Relaxed structures from a DFT study of Ti on Si's site at the C core of the Lomer edge dislocation in SiC (F-43m)

They can include metastable forms and reference structures, such as a clean host or a free molecule. Learned potentials proposed many of the starting structures, and made any amorphous part.

The defect in the dipole's cell (C280Si279Ti, charge -2), relaxed in r2SCAN:
560
Lattice="15.3561 -15.482 -1.5404 15.3562 15.482 1.5401 0 0 12.3218" pbc="T T T"
Si 15.322 -13.815 0.001
C 16.974 -12.722 0.001
C 13.941 -12.633 0.001
Si 15.754 -9.391 0.001
Si 18.832 -9.443 0.001
Si 12.746 -9.31 0
Si 9.732 -9.204 0
C 20.433 -8.356 0.001
C 14.283 -8.257 0
C 17.318 -8.303 0.001
C 8.189 -8.193 0
C 11.273 -8.203 0
Si 6.648 -5.159 0
Si 9.727 -5.158 0
Si 12.739 -5.067 0
Si 15.738 -4.986 0.001
Si 18.823 -4.953 0.001
Si 21.962 -4.893 0
Si 25.112 -4.891 -0.001
C 8.187 -4.175 0
C 5.176 -4.057 0.001
C 11.198 -4.056 0
C 14.168 -3.905 0
C 17.219 -3.861 0.001
C 20.339 -3.797 0.001
C 26.742 -3.795 -0.001
C 23.536 -3.702 -0.001
Si 7.037 -1.037 0
Si 9.338 -1.034 0
Si 4.173 -0.675 0.001
Si 12.203 -0.674 0
Si 1.115 -0.581 0
Si 15.253 -0.583 0
Si 18.349 -0.521 0.001
Si 28.707 -0.509 0.005
Si 21.518 -0.381 -0.007
Si 25.488 -0.407 -0.03
C 15.055 -14.901 1.54
Si 17.128 -11.628 1.542
Si 14.081 -11.548 1.547
C 18.762 -10.561 1.542
C 15.671 -10.482 1.543
Si 8.188 -7.181 1.54
Si 11.275 -7.182 1.541
Si 14.293 -7.189 1.542
Si 17.329 -7.189 1.542
Si 20.436 -7.203 1.541
Si 23.541 -7.209 1.54
C 6.64 -6.174 1.54
C 9.735 -6.173 1.54
C 12.78 -6.115 1.541
C 15.792 -6.079 1.542
C 18.869 -6.078 1.542
C 21.987 -6.043 1.541
Si 8.187 -3.171 1.54
Si 5.247 -3.014 1.541
Si 11.127 -3.012 1.54
Si 14.045 -2.818 1.541
Si 17.097 -2.757 1.541
Si 20.248 -2.67 1.542
Si 26.817 -2.672 1.539
Si 23.519 -2.546 1.541
C 6.769 -2.048 1.54
C 9.603 -2.046 1.54
C 3.925 -1.757 1.541
C 12.448 -1.757 1.54
C 15.469 -1.67 1.54
C 18.561 -1.615 1.541
C 28.51 -1.608 1.54
C 21.762 -1.485 1.541
C 25.288 -1.492 1.54
Si 6.236 1.437 1.541
Si 10.146 1.435 1.539
Si 3.05 1.599 1.541
Si 13.331 1.599 1.539
Si 16.422 1.662 1.54
Si 19.45 1.754 1.541
Si 27.677 1.803 1.541
Ti 24.965 1.887 1.539
Si 22.292 2.057 1.541
C 8.186 2.409 1.54
C 4.78 2.654 1.542
C 11.599 2.656 1.538
C 14.768 2.758 1.539
C 17.827 2.829 1.539
C 20.733 3.037 1.541
C 26.478 3.158 1.54
C 23.612 3.295 1.541
Si 6.623 5.941 1.541
Si 9.752 5.939 1.54
Si 12.901 6.035 1.539
Si 15.983 6.081 1.539
Si 18.997 6.157 1.54
Si 22.012 6.264 1.541
C 8.187 7.106 1.54
C 11.298 7.126 1.539
C 14.418 7.176 1.539
C 17.457 7.215 1.54
C 20.468 7.268 1.541
Si 18.994 10.41 1.541
Si 12.903 10.528 1.54
Si 15.993 10.493 1.54
C 14.51 11.624 1.541
C 17.563 11.576 1.541
C 12.695 -10.348 1.556
Si 15.309 -13.816 3.081
C 16.966 -12.723 3.081
C 13.913 -12.646 3.081
Si 15.753 -9.39 3.083
Si 18.832 -9.443 3.082
Si 12.747 -9.304 3.089
Si 9.73 -9.2 3.084
C 20.433 -8.357 3.082
C 14.284 -8.253 3.086
C 17.318 -8.303 3.083
C 8.187 -8.191 3.082
C 11.272 -8.2 3.084
Si 6.647 -5.159 3.08
Si 9.727 -5.157 3.08
Si 12.739 -5.066 3.081
Si 15.738 -4.986 3.082
Si 18.823 -4.953 3.082
Si 21.962 -4.893 3.082
Si 25.112 -4.891 3.08
C 8.186 -4.175 3.08
C 5.175 -4.057 3.081
C 11.197 -4.056 3.08
C 14.168 -3.904 3.081
C 17.219 -3.86 3.082
C 20.339 -3.797 3.082
C 26.741 -3.795 3.08
C 23.536 -3.702 3.082
Si 7.037 -1.037 3.081
Si 9.338 -1.034 3.08
Si 4.173 -0.675 3.081
Si 12.203 -0.674 3.08
Si 1.115 -0.581 3.081
Si 15.253 -0.583 3.08
Si 18.35 -0.521 3.081
Si 28.707 -0.509 3.075
Si 21.519 -0.382 3.089
Si 25.488 -0.407 3.11
C 5.893 0.377 3.081
C 10.481 0.377 3.079
C 2.793 0.516 3.082
C 13.58 0.517 3.079
C 16.665 0.577 3.08
C 19.752 0.67 3.081
C 27.297 0.697 3.072
C 22.696 1.042 3.102
Si 8.188 3.579 3.08
Si 4.909 3.763 3.082
Si 11.469 3.763 3.079
Si 14.609 3.85 3.079
Si 17.66 3.913 3.08
Si 20.62 4.091 3.08
Si 26.495 4.128 3.087
Si 23.572 4.267 3.08
C 6.596 4.78 3.081
C 9.778 4.779 3.079
C 12.972 4.921 3.078
C 16.07 4.992 3.079
C 19.062 5.102 3.079
C 22.032 5.254 3.079
C 25.08 5.281 3.086
Si 11.292 8.277 3.079
Si 14.403 8.287 3.079
Si 17.442 8.284 3.08
Si 20.46 8.292 3.079
C 9.74 9.441 3.08
C 12.861 9.404 3.08
C 15.942 9.4 3.08
C 18.954 9.362 3.08
Si 14.624 12.727 3.08
Si 17.684 12.663 3.08
C 16.258 13.814 3.081
C 24.275 0.976 3.218
C 15.064 -14.903 4.621
Si 14.073 -11.559 4.622
Si 17.123 -11.629 4.622
C 18.759 -10.562 4.622
C 15.664 -10.487 4.622
C 12.676 -10.369 4.622
Si 8.186 -7.179 4.621
Si 11.274 -7.18 4.622
Si 14.293 -7.187 4.624
Si 17.329 -7.189 4.623
Si 20.435 -7.204 4.622
Si 23.541 -7.21 4.621
C 6.638 -6.174 4.621
C 9.733 -6.172 4.621
C 12.779 -6.113 4.622
C 15.792 -6.078 4.623
C 18.869 -6.078 4.623
C 21.987 -6.043 4.622
Si 8.187 -3.171 4.621
Si 5.248 -3.014 4.621
Si 11.127 -3.011 4.62
Si 14.046 -2.817 4.621
Si 17.1 -2.756 4.622
Si 20.253 -2.671 4.625
Si 26.83 -2.68 4.627
Si 23.53 -2.549 4.626
C 6.769 -2.047 4.621
C 9.603 -2.046 4.62
C 3.926 -1.757 4.621
C 12.449 -1.757 4.62
C 15.471 -1.67 4.621
C 18.565 -1.614 4.621
C 28.518 -1.607 4.618
C 21.771 -1.493 4.626
C 25.316 -1.51 4.641
Si 6.235 1.437 4.621
Si 10.145 1.435 4.62
Si 3.046 1.599 4.622
Si 13.329 1.598 4.62
Si 16.415 1.661 4.621
Si 19.432 1.755 4.622
Si 27.641 1.768 4.623
Si 22.247 2.079 4.628
Si 24.822 2.072 4.646
C 8.185 2.409 4.62
C 4.777 2.654 4.622
C 11.597 2.656 4.618
C 14.763 2.759 4.619
C 17.814 2.83 4.62
C 20.698 3.045 4.624
C 26.377 3.053 4.62
C 23.541 3.316 4.627
Si 6.623 5.941 4.621
Si 9.751 5.939 4.62
Si 12.9 6.035 4.619
Si 15.981 6.081 4.619
Si 18.994 6.158 4.619
Si 22.008 6.268 4.618
C 8.187 7.106 4.621
C 11.298 7.126 4.619
C 14.417 7.176 4.619
C 17.455 7.216 4.62
C 20.464 7.27 4.618
Si 18.993 10.41 4.62
Si 12.903 10.528 4.62
Si 15.993 10.493 4.62
C 14.509 11.624 4.62
C 17.563 11.576 4.62
Si 15.313 -13.817 6.161
C 16.967 -12.724 6.162
C 13.915 -12.649 6.162
Si 15.749 -9.394 6.162
Si 18.83 -9.444 6.162
Si 12.738 -9.314 6.161
Si 9.727 -9.204 6.161
C 20.432 -8.357 6.162
C 14.277 -8.26 6.161
C 17.315 -8.305 6.162
C 8.185 -8.192 6.161
C 11.269 -8.203 6.161
Si 6.647 -5.159 6.161
Si 9.726 -5.156 6.161
Si 12.739 -5.065 6.161
Si 15.739 -4.984 6.162
Si 18.824 -4.953 6.163
Si 21.964 -4.893 6.163
Si 25.116 -4.893 6.162
C 8.186 -4.174 6.161
C 5.175 -4.057 6.162
C 11.197 -4.054 6.161
C 14.168 -3.903 6.161
C 17.22 -3.859 6.162
C 20.341 -3.798 6.163
C 26.748 -3.802 6.164
C 23.54 -3.704 6.163
Si 7.038 -1.037 6.161
Si 9.339 -1.035 6.161
Si 4.176 -0.675 6.162
Si 12.204 -0.674 6.161
Si 1.122 -0.581 6.161
Si 15.256 -0.583 6.161
Si 18.358 -0.521 6.162
Si 28.727 -0.515 6.161
Si 21.552 -0.377 6.163
Si 25.532 -0.374 6.169
C 5.895 0.377 6.162
C 10.482 0.377 6.16
C 2.796 0.516 6.162
C 13.581 0.517 6.159
C 16.668 0.577 6.16
C 19.762 0.672 6.161
C 27.325 0.677 6.161
C 22.73 1.06 6.166
C 24.366 1.064 6.186
Si 8.187 3.579 6.161
Si 4.907 3.763 6.162
Si 11.467 3.763 6.159
Si 14.606 3.85 6.16
Si 17.654 3.915 6.161
Si 20.606 4.096 6.162
Si 26.476 4.104 6.161
Si 23.541 4.286 6.162
C 6.594 4.78 6.162
C 9.777 4.779 6.16
C 12.97 4.921 6.159
C 16.066 4.993 6.16
C 19.052 5.107 6.162
C 22.012 5.269 6.162
C 25.071 5.273 6.161
Si 11.292 8.276 6.16
Si 14.402 8.287 6.159
Si 17.441 8.285 6.16
Si 20.458 8.293 6.16
C 9.74 9.44 6.16
C 12.862 9.404 6.16
C 15.941 9.4 6.16
C 18.953 9.363 6.16
Si 14.628 12.727 6.159
Si 17.686 12.662 6.161
C 16.261 13.813 6.161
C 15.064 -14.903 7.702
Si 14.073 -11.559 7.701
Si 17.123 -11.629 7.702
C 18.759 -10.562 7.703
C 15.664 -10.487 7.702
C 12.676 -10.369 7.7
Si 8.186 -7.179 7.701
Si 11.274 -7.179 7.7
Si 14.293 -7.187 7.699
Si 17.329 -7.189 7.702
Si 20.435 -7.204 7.702
Si 23.542 -7.211 7.701
C 6.639 -6.174 7.702
C 9.733 -6.172 7.701
C 12.779 -6.113 7.7
C 15.792 -6.078 7.7
C 18.869 -6.079 7.702
C 21.988 -6.045 7.702
Si 8.188 -3.171 7.701
Si 5.249 -3.014 7.702
Si 11.128 -3.011 7.701
Si 14.047 -2.817 7.702
Si 17.101 -2.755 7.702
Si 20.256 -2.669 7.703
Si 26.829 -2.674 7.701
Si 23.537 -2.544 7.702
C 6.77 -2.047 7.701
C 9.604 -2.046 7.701
C 3.927 -1.757 7.702
C 12.45 -1.757 7.701
C 15.472 -1.67 7.701
C 18.568 -1.615 7.702
C 28.524 -1.611 7.701
C 21.777 -1.488 7.702
C 25.315 -1.491 7.701
Si 6.236 1.437 7.702
Si 10.146 1.435 7.7
Si 3.047 1.599 7.702
Si 13.329 1.598 7.7
Si 16.416 1.661 7.701
Si 19.436 1.755 7.701
Si 27.648 1.762 7.701
Si 22.255 2.081 7.702
Si 24.833 2.086 7.701
C 8.185 2.409 7.701
C 4.778 2.654 7.703
C 11.597 2.656 7.699
C 14.764 2.759 7.699
C 17.815 2.83 7.7
C 20.702 3.046 7.702
C 26.386 3.053 7.701
C 23.543 3.323 7.701
Si 6.622 5.941 7.702
Si 9.751 5.939 7.7
Si 12.899 6.035 7.699
Si 15.98 6.082 7.7
Si 18.99 6.161 7.701
Si 22.001 6.274 7.702
C 8.186 7.105 7.701
C 11.297 7.125 7.7
C 14.416 7.176 7.7
C 17.452 7.218 7.701
C 20.459 7.275 7.702
Si 18.994 10.409 7.701
Si 12.907 10.525 7.702
Si 15.994 10.493 7.7
C 14.512 11.624 7.7
C 17.564 11.576 7.701
Si 15.309 -13.816 9.242
C 16.966 -12.723 9.243
C 13.913 -12.646 9.243
Si 15.753 -9.39 9.24
Si 18.832 -9.443 9.242
Si 12.747 -9.304 9.234
Si 9.73 -9.2 9.239
C 20.433 -8.357 9.242
C 14.284 -8.254 9.236
C 17.317 -8.304 9.242
C 8.187 -8.191 9.241
C 11.272 -8.2 9.238
Si 6.648 -5.159 9.242
Si 9.727 -5.157 9.242
Si 12.739 -5.066 9.241
Si 15.738 -4.986 9.242
Si 18.824 -4.954 9.242
Si 21.964 -4.893 9.241
Si 25.116 -4.893 9.24
C 8.187 -4.175 9.242
C 5.176 -4.057 9.242
C 11.198 -4.056 9.241
C 14.168 -3.904 9.242
C 17.22 -3.86 9.242
C 20.34 -3.798 9.241
C 26.748 -3.802 9.238
C 23.54 -3.705 9.239
Si 7.038 -1.037 9.242
Si 9.339 -1.034 9.241
Si 4.176 -0.675 9.242
Si 12.204 -0.674 9.241
Si 1.122 -0.581 9.242
Si 15.256 -0.583 9.242
Si 18.358 -0.521 9.242
Si 28.727 -0.515 9.242
Si 21.552 -0.377 9.241
Si 25.532 -0.374 9.234
C 5.895 0.377 9.242
C 10.482 0.377 9.24
C 2.796 0.516 9.243
C 13.581 0.516 9.24
C 16.668 0.577 9.241
C 19.762 0.672 9.241
C 27.325 0.677 9.242
C 22.73 1.061 9.238
C 24.366 1.064 9.216
Si 8.187 3.579 9.241
Si 4.907 3.763 9.243
Si 11.467 3.763 9.24
Si 14.606 3.85 9.24
Si 17.654 3.915 9.241
Si 20.606 4.096 9.241
Si 26.476 4.104 9.241
Si 23.541 4.286 9.241
C 6.594 4.78 9.242
C 9.777 4.779 9.24
C 12.97 4.921 9.239
C 16.066 4.993 9.24
C 19.052 5.107 9.241
C 22.012 5.269 9.242
C 25.071 5.273 9.241
Si 11.293 8.275 9.241
Si 14.404 8.286 9.241
Si 17.442 8.285 9.242
Si 20.459 8.293 9.244
C 9.742 9.438 9.241
C 12.864 9.401 9.241
C 15.941 9.4 9.241
C 18.953 9.363 9.243
Si 14.631 12.725 9.241
Si 17.687 12.662 9.242
C 16.264 13.813 9.242
C 15.055 -14.901 10.784
Si 17.128 -11.628 10.782
Si 14.081 -11.548 10.776
C 18.762 -10.561 10.783
C 15.671 -10.482 10.781
C 12.695 -10.348 10.766
Si 8.188 -7.181 10.782
Si 11.275 -7.182 10.781
Si 14.293 -7.189 10.781
Si 17.33 -7.189 10.782
Si 20.436 -7.204 10.782
Si 23.542 -7.21 10.781
C 6.64 -6.174 10.782
C 9.735 -6.173 10.782
C 12.78 -6.115 10.781
C 15.792 -6.08 10.782
C 18.87 -6.078 10.782
C 21.987 -6.043 10.782
Si 8.188 -3.171 10.782
Si 5.248 -3.014 10.782
Si 11.128 -3.012 10.782
Si 14.046 -2.818 10.782
Si 17.099 -2.756 10.782
Si 20.253 -2.672 10.781
Si 26.829 -2.68 10.775
Si 23.53 -2.549 10.777
C 6.77 -2.048 10.782
C 9.603 -2.046 10.782
C 3.926 -1.757 10.782
C 12.449 -1.757 10.781
C 15.47 -1.67 10.782
C 18.565 -1.615 10.782
C 28.517 -1.606 10.785
C 21.771 -1.493 10.778
C 25.315 -1.51 10.761
Si 6.235 1.437 10.782
Si 10.145 1.435 10.781
Si 3.046 1.599 10.783
Si 13.329 1.598 10.78
Si 16.415 1.661 10.781
Si 19.432 1.755 10.781
Si 27.64 1.768 10.78
Si 22.247 2.079 10.776
Si 24.822 2.072 10.756
C 8.185 2.409 10.781
C 4.777 2.654 10.783
C 11.597 2.656 10.779
C 14.763 2.759 10.78
C 17.814 2.83 10.78
C 20.698 3.045 10.78
C 26.377 3.053 10.782
C 23.541 3.315 10.776
Si 6.623 5.941 10.782
Si 9.751 5.939 10.781
Si 12.901 6.035 10.78
Si 15.982 6.081 10.781
Si 18.995 6.158 10.784
Si 22.008 6.268 10.785
C 8.187 7.105 10.782
C 11.298 7.125 10.781
C 14.417 7.176 10.781
C 17.456 7.216 10.783
C 20.465 7.27 10.785
Si 18.994 10.41 10.783
Si 12.907 10.525 10.78
Si 15.994 10.493 10.782
C 14.512 11.624 10.783
C 17.564 11.576 10.783
C 24.274 0.975 12.183
C 5.893 0.377 12.323
C 10.481 0.377 12.321
C 2.793 0.516 12.323
C 13.58 0.517 12.32
C 16.665 0.577 12.321
C 19.752 0.67 12.321
C 27.296 0.697 12.332
C 22.695 1.042 12.301
Si 8.188 3.579 12.322
Si 4.909 3.763 12.323
Si 11.469 3.763 12.32
Si 14.609 3.85 12.321
Si 17.66 3.913 12.322
Si 20.62 4.091 12.323
Si 26.496 4.128 12.315
Si 23.572 4.267 12.323
C 6.596 4.78 12.323
C 9.778 4.779 12.321
C 12.972 4.921 12.32
C 16.07 4.992 12.321
C 19.062 5.102 12.323
C 22.032 5.254 12.325
C 25.08 5.281 12.317
Si 11.293 8.276 12.321
Si 14.403 8.287 12.321
Si 17.443 8.284 12.323
Si 20.46 8.292 12.324
C 9.741 9.44 12.321
C 12.862 9.404 12.322
C 15.942 9.4 12.322
C 18.954 9.363 12.323
Si 14.627 12.728 12.324
Si 17.686 12.662 12.322
C 16.261 13.814 12.322
